We ran DFT-HSE06 on an Al atom (bonded to 4 O at 1.79 to 1.89 Å and 1 F at 1.83 Å; bonded to the added F; 1.4 Å into the amorphous Al2O3 from the interface) at a Ga dangling bond (backed by three As) with added F (charge 0; 0.6 Å into the In0.5Ga0.5As from the interface) in a stack of Al$_{2}$O$_{3}$ layer on the (110) surface of In$_{0.5}$Ga$_{0.5}$As (remark: one small model of the interface; the alloy is an ordered stand-in) and found that its ground-state Al partial charge from intrinsic atomic orbitals is 1.36 e.

We ran HSE06 on r2SCAN geometries on an In atom (bonded to 6 O; 2.75 Å from the defect) at interstitial H (charge -1; as a hydroxyl; nearest metals Zn at 2.4 Å, In at 2.5 Å, Zn at 2.6 Å, In at 2.8 Å and In at 3.1 Å) in amorphous InZnO_x (In/Zn = 2/1) (remark: such values missed their lab check, which had only other elements; a learned potential made the glass; metals trap two of the electrons, and in HSE06 such forms are almost never as stable as charge +1; includes a lasting rearrangement of the glass; the sign means little, as η is near 1) and found that its C_Q (e²qQ/h) of ¹¹⁵In is -160 MHz.

We ran DFT-HSE06 on the tungsten-silicon pair (W$_\text{Hf}$–Si$_\text{Hf}$) in m-HfO$_{2}$ (charge +1, spin 1/2, about C1 symmetry, nucleus: O with 1 W at 2.00 Å and 2 Hf at 2.07 to 2.15 Å, 2.0 Å from the atom with the most spin) and found that its ¹⁷O Fermi contact term is 1.46 MHz, its anisotropic ¹⁷O hyperfine coupling constant b (A∥ = a + 2b) is -5.62 MHz, its ¹⁷O quadrupole coupling constant is -3.12 MHz, its electric field gradient asymmetry parameter is 0.53, its site spin magnetisation (Voronoi-cell integration) is 0.041 electrons and its spin-up minus spin-down p occupation in the atom's PAW sphere is 0.012 electrons.

When B bound to the Ir vacancy in tetragonal IrO$_{2}$ [P4$_{2}$/mnm] (relative to the defect-free crystal, B adjacent to 3 O, B$_{2}$H$_{6}$ as B source and H$_{2}$ as by-product, pure Ir as reservoir for the removed Ir) is calculated with PBEsol on rescaled r2SCAN geometries (remark: not checked against measurements), the solution energy without ZPE correction is -1.44 eV and the ΔE$_{sol}$ (with r2SCAN ZPE correction) is -1.72 eV.

When an ordered monolayer of the amine C18H39N (R-NH2 → RNH2*, R = octadecyl) on clean ZrN(100) is calculated with BEEF-vdW on rev-vdW-DF2 geometries (remark: this kind of calculation missed its lab check), the packing density with the lowest energy per molecule among 3.18, 3.82 and 4.77 is 4.77 molecules/nm².

When an O atom (bonded to 3 In and 1 Ga; 2.77 Å from the defect) at an O vacancy holding one H (charge +1; as H on metal; the missing O was bonded to 4 In; nearest metals In at 2.1 Å, In at 2.2 Å, In at 2.6 Å, In at 2.6 Å and In at 3.7 Å) in amorphous oxide with a metal composition of In:Ga:Zn = 3:1:1 is calculated with HSE06 on r2SCAN geometries (remark: such values missed their lab check; a learned potential made the glass), the C_Q(¹⁷O) is -1.52 MHz.

We ran HSE06 on r2SCAN geometries on an O atom (bonded to 1 In and 3 Zn; 2.95 Å from the defect) at interstitial H (charge -1; as a hydroxyl; nearest metals Zn at 2.5 Å, Zn at 2.5 Å, Zn at 2.5 Å, Zn at 2.6 Å and Zn at 3.1 Å) in amorphous InZnO_x (In/Zn = 1/5) (remark: such values missed their lab check; a learned potential made the glass; it may ionize in a larger cell; metals trap two of the electrons, and in HSE06 such forms are almost never as stable as charge +1; the sign means little, as η is near 1) and found that its C_Q(¹⁷O) is 1.65 MHz.

When a Ga atom (bonded to 4 O; 2.66 Å from the defect) at interstitial H (charge +1; as a hydroxyl; nearest metals Ga at 2.3 Å, Zn at 2.4 Å, Zn at 2.5 Å, Ga at 2.7 Å and Ga at 2.8 Å) in amorphous GaZnO_x (Ga/Zn = 1/1) is calculated with HSE06 on r2SCAN geometries (remark: such values missed their lab check; a learned potential made the glass), the NQCC C_Q for Ga-71 is -13.8 MHz.